- manganese iron beryllium boride MnFeBeB (space group Pmc2_1), transition: Curie: PBE energy of disordered spins above the order 154 meV per spin, share of their size that disordered spins keep 82 %, change of pressure as the spins disorder -1.9 GPa